Simulation summary

According to rev-vdW-DF2, the elementary step Mo(CH2CHCH2)(CO)2* + * → Mo(CO)2* + CH2CHCH2* on Mo(111) (remark: the barrier may be far too high, as the path may not begin at the reactant's lowest pose) has a breaking Mo-C bond distance at the TS of 3.36 angstrom, a TS imaginary mode frequency with a frozen slab (absolute value) of 43 cm^-1, a Bader charge on the adsorbate in the transition state (net) of -2.43 e and a ΔE_ZPE‡ for the forward reaction of -0.06 eV.
According to rev-vdW-DF2, the reaction Mo(cyclo[CCHCHCHCH])(Cp)* → Mo(Cp)* + cyclo[CCHCHCHCH]* on Mo/N-terminated β-Mo2N(001) (remark: the saddle has no imaginary mode on a rigid slab; the barrier may be too low, as DFT didn't follow the whole path; the barrier may be far too high, as the path may not begin at the reactant's lowest pose) has a breaking Mo-C bond distance at the TS of 3.47 angstrom, a Bader charge on the adsorbate in the transition state (net) of -0.81 e and a ΔE_ZPE‡ for the forward reaction of 0.06 eV.